First-principles data

Rb2AuBi (space group Cmcm); LDA (remark: doubtful: it includes the strain energy of another functional's geometry); formation enthalpy: -0.40 eV/atom
LiH2I (space group Pmmn); BEEF-vdW; formation enthalpy: -0.68 eV/atom